DFT results

With r2SCAN, we obtain for a (0001)-oriented surface of barium gallium oxide BaGa2O4 (P6322) (terminated by Ga over 3 O and, on the other side, terminated by BaO over Ga) a mean surface excess energy per unit area of 1.00 J/m², an offset of occupied surface levels above the VB edge of 0.84 eV and an average of the principal surface stresses (mean of both faces, tension positive) of 0.4 N/m.
With r2SCAN with HSE06 band edges, we obtain for Er on Y's site in fergusonite YNbO4 (C2/c) (in the growth that favours it most) a defect formation energy at mid-gap of 0.10 eV.
Calculations on a fluorine-on-tellurium substitution in stannite Cu2ZnSiTe4 (I-42m) with HSE06 (remark: further charges may be stable) yield a (+/-) transition level above the valence band of 1.06 eV and a (+/-) transition level below the conduction band of 0.08 eV.
With HSE06, we obtain for a carbon–phosphorus defect pair (C_{i}–P_{Si}) in diamond cubic Si (remark: shallow levels aren't counted) a most positive stable charge state of 1 e and a lowest stable charge state of -1 e.